BaCu4P2 [R-3m] by r2SCAN+SOC → DOS near EF (about ±0.2 eV) 0.238 states/eV per atom
tetragonal Pd5Cu4 [I4/mmm], (101) surface plane, film thickness 6.7 Å by DFT (PBEsol) → DOS near EF (about ±0.2 eV) 0.977 states/eV per atom
hexagonal BaPtZn [P6_3/mmc], (11-20) surface plane, film thickness 4.4 Å by r2SCAN meta-GGA (remark: doubtful) → DOS near EF (about ±0.2 eV) 0.510 states/eV per atom
triclinic Ni8SnAs2 [P-1], (001) surface plane, film thickness 18.0 Å by HSE06 hybrid DFT → DOS near EF (about ±0.2 eV) 0.402 states/eV per atom
Nb2CN [P63/mmc], (11-20) surface, 6.2 Å film by DFT (PBEsol) → DOS near EF (about ±0.2 eV) 0.410 states/eV per atom
tetragonal Hf2CrIn [P4/mmm], (110) surface plane, film thickness 6.9 Å by r2SCAN meta-GGA → DOS near EF (about ±0.2 eV) 0.665 states/eV per atom, spin polarisation near the Fermi level -28.87 %, largest local magnetic moment (spin contribution) 3.399 Bohr magnetons
Ta3TiC3Si [Cm], (010) surface, 7.6 Å film by DFT (PBEsol) → DOS near EF (about ±0.2 eV) 0.516 states/eV per atom
AuAg6Zn2, thin (110)-oriented layer, ca. 11 Å thick, in the ordered crystal's own setting, outermost Ag sites occupied by Cu by DFT-LDA → DOS near EF (about ±0.2 eV) 0.255 states/eV per atom
monoclinic MnCo4Pd [P2/m], (110) surface plane, film thickness 6.6 Å by HSE06 hybrid DFT → DOS near EF (about ±0.2 eV) 0.236 states/eV per atom, spin polarisation near the Fermi level -1.90 %, largest local magnetic moment (spin contribution) 4.228 Bohr magnetons
tetragonal Fe5WSi4 [P4/mmm], (110) surface plane, film thickness 7.7 Å by HSE06 hybrid DFT → DOS near EF (about ±0.2 eV) 0.296 states/eV per atom
cubic NaRhF6 [Fm-3m] by r2SCAN+rVV10 → DOS near EF (about ±0.2 eV) 0.932 states/eV per atom, spin polarisation near the Fermi level -100 %, largest local magnetic moment (spin contribution) 1.088 Bohr magnetons
Y2CrMoCSi2 [Cm], (010) surface, 7.4 Å film by r2SCAN meta-GGA → DOS near EF (about ±0.2 eV) 0.458 states/eV per atom
monoclinic La2CuSi2 [C2/m], (010) surface plane, film thickness 8.4 Å by HSE06 hybrid DFT → DOS near EF (about ±0.2 eV) 0.540 states/eV per atom
hexagonal VGe2 [P6_222], (11-20) surface plane, film thickness 4.0 Å by r2SCAN+D3(BJ)-ATM → DOS near EF (about ±0.2 eV) 0.629 states/eV per atom
Ta4Mo3 [C2/m], (100) surface, 5.1 Å film by HSE06 hybrid DFT → DOS near EF (about ±0.2 eV) 0.658 states/eV per atom
HfNb2C3 [P-3m1], (10-10) surface, 5.5 Å film by HSE06 hybrid DFT → DOS near EF (about ±0.2 eV) 0.378 states/eV per atom
cubic HfNbMnCo [F-43m], (110) surface plane, film thickness 8.7 Å by HSE06 hybrid DFT → DOS near EF (about ±0.2 eV) 0.395 states/eV per atom, spin polarisation near the Fermi level 2.03 %, largest local magnetic moment (spin contribution) 4.112 Bohr magnetons
trigonal Hf2CoCuGe2 [P3m1], (11-20) surface plane, film thickness 6.1 Å by DFT (PBEsol) → DOS near EF (about ±0.2 eV) 0.693 states/eV per atom, spin polarisation near the Fermi level -8.00 %, largest local magnetic moment (spin contribution) 0.611 Bohr magnetons
monoclinic CrPtNi3 [C2/m], (010) surface plane, film thickness 5.4 Å by r2SCAN meta-GGA → DOS near EF (about ±0.2 eV) 1.542 states/eV per atom
Rh5Si3 [Pbam], (010) surface, 15.2 Å film by r2SCAN meta-GGA → DOS near EF (about ±0.2 eV) 0.543 states/eV per atom
TiTe [Pnma], (100) surface, 10.1 Å film by DFT-LDA → DOS near EF (about ±0.2 eV) 1.093 states/eV per atom
tetragonal Ba2SnBi2 [P4/mbm], (100) surface plane, film thickness 12.6 Å by r2SCAN+SOC (remark: doubtful) → DOS near EF (about ±0.2 eV) 0.340 states/eV per atom
SrRuGa [P4/nmm], (101) surface, 11.3 Å film by HSE06 hybrid DFT → DOS near EF (about ±0.2 eV) 0.326 states/eV per atom
ScTiIr [P-62m] by DFT-LDA → DOS near EF (about ±0.2 eV) 1.208 states/eV per atom